| formula | symmetry | case | method | work function [eV] |
|---|---|---|---|---|
| AuZn (10-10) surface | P6_3/mmc | 6.8 Å thin film | PBEsol | 4.23 |